DFT results

Q: What does r²SCAN on r²SCAN+rVV10 geometries give for a free-standing (001) film of 6 cation layers cut from polar orthorhombic (Pca21) ZrO2 (polar axis c, 1×2 cell, with 2 × (OH⁻ added on the positive face and H⁺ added on the negative face), doped with 1 Al for Zr and 1 F for O per 53 Å² cell, dopants in the outermost cation layer at the polarization's negative face) (remark: the same calculation in r2SCAN+rVV10 missed its lab check; includes a rearrangement of a face with the dopants in the middle)?
A: The dopant site energy relative to the mid-film position (negative = more stable) is -1.071 eV per Al.

Q: What does PBEsol on r²SCAN+rVV10 geometries give for a free-standing (111) film of 6 cation layers cut from polar orthorhombic (Pca21) HfO2 (polar axis c, with 1 × (OH⁻ added on the positive face and H⁺ added on the negative face), doped with 1 Al for Hf and 1 interstitial H per 45 Å² cell, dopants in the outermost cation layer at the polarization's negative face) (remark: the same calculation in r2SCAN+rVV10 missed its lab check; includes a lasting rearrangement of the host)?
A: The dopant site energy relative to the mid-film position (negative = more stable) is -1.250 eV per Al.